DFT results

scalar-relativistic r2SCAN predicts that an isolated pair of neutral Ar and Xe atoms (lowest electronic state found) has a highest occupied orbital eigenvalue εH at 0.6 Å of -3.73 eV, a highest occupied orbital eigenvalue εH at 0.7 Å of -3.62 eV, a highest occupied orbital eigenvalue εH at 0.8 Å of -3.72 eV, a highest occupied orbital eigenvalue εH at 0.9 Å of -4.29 eV, a highest occupied orbital eigenvalue εH at 1 Å of -2.85 eV and a highest occupied orbital eigenvalue εH at 1.1 Å of -1.95 eV.